Calculated properties

At the PET-MAD-S 1.6 (machine-learned potential) level, Hf5Au in C2/m, monoclinic shows a formation enthalpy of -0.2 eV per atom.

At the r2SCAN+SOC level, Zr6ZnBi2 in P-62m, hexagonal shows a formation enthalpy of -0.4 eV per atom.

According to SCAN+rVV10, TiPt2S3Se3 in P3m1 has a formation enthalpy of -0.8 eV per atom.

At the SevenNet-l3i5 (machine-learned potential) level, Cs2InH5 in P4/mmm shows a formation enthalpy of 0.0 eV per atom.

According to DFT-PBEsol, FeGaO4 in I41md has a formation enthalpy of -1.4 eV per atom.

At the DFT-r2SCAN level, CoPtAuAgSn4 in Cm shows a formation enthalpy of -0.1 eV per atom.

According to DFT-HSE06, NiCu6 in R-3 has a formation enthalpy of 0.0 eV per atom.

At the GAM level, LaScCu2O4 in P-3m1 shows a formation enthalpy of -1.9 eV per atom.

According to DFT-PBEsol, Nb3Ga4 in Immm, orthorhombic has a formation enthalpy of -0.2 eV per atom.

According to DFT-PBEsol, Ta4CoAl3 in Cm, monoclinic has a formation enthalpy of -0.1 eV per atom.

According to SevenNet-0 (machine-learned potential), La3Zn2Hg4 in C2/m has a formation enthalpy of -0.5 eV per atom.

According to DFT-r2SCAN, O3-NaCoO2 in R-3m has a formation enthalpy of -1.6 eV per atom.

At the TM level, Co5Ni7 in C2/m, monoclinic (remark: doubtful: it includes the strain energy of another functional's geometry) shows a formation enthalpy of 0.0 eV per atom.

According to DFT-PBEsol, Cs2H2SSe in P-1, triclinic (ordering with P-1 symmetry, 0% of pairs unlike) (remark: doubtful: a label or description may not fit the structure that was computed) has a formation enthalpy of -0.8 eV per atom.

According to PET-OMat-S (machine-learned potential), Pb3MgS4 in Pmm2, orthorhombic has a formation enthalpy of -0.7 eV per atom.

At the rev-vdW-DF2 level, NiTe2O6F2 in P-3, trigonal shows a formation enthalpy of -1.0 eV per atom.